a-InGaZnO4 (cooling rate 3 K/ps), Ga atom (bonded to 4 O; 3.03 Å from the defect) (the higher in coupling of 2 such) at an O vacancy (charge +2; the missing O was bonded to 1 In, 1 Ga and 1 Zn; nearest metals Zn at 2.3 Å, Zn at 2.8 Å, Ga at 3.0 Å, Ga at 3.0 Å and In at 3.2 Å) by DFT (r2SCAN) (remark: such values missed their lab check; a learned potential made the glass) -> ⁷¹Ga C_Q 24.5 MHz, EFG asymmetry parameter η 0.88